{"formula": "HfTa5C5", "sg": "#12", "case": "dilute limit of Lu doping", "xc": "r2SCAN", "heat of solution of Lu [eV]": -0.72, "heat of solution of Lu at saturation [eV]": 0.08, "change of volume by one atom of Lu [Å³]": 2.2}